monoclinic MgTiO3 (magnesium titanate) [C2/m], +3% biaxial strain in the (001) plane | GGA-PBEsol | harmonic mean of the directional hole effective masses: 2.971 m_e | E_strain: 14.35 meV/atom | half-trace of the in-plane stress tensor (compression negative): 6.863 GPa